Q: What does rev-vdW-DF2 give for solid Os(C8H10O)(acac)2 (C8H10O has SMILES C1=CC2CC=CC(C1)O2) (molecular crystal, space group P-1, 2 formula units per primitive cell, hypothetical packing copied from the Ru analogue)?
A: The mean Os-O bond length is 2.092 Å, the mean Os-C bond length is 2.166 Å, the shortest intermolecular C-H contact is 2.69 Å, the shortest intermolecular H-H contact is 2.17 Å and the shortest intermolecular O-H contact is 2.50 Å.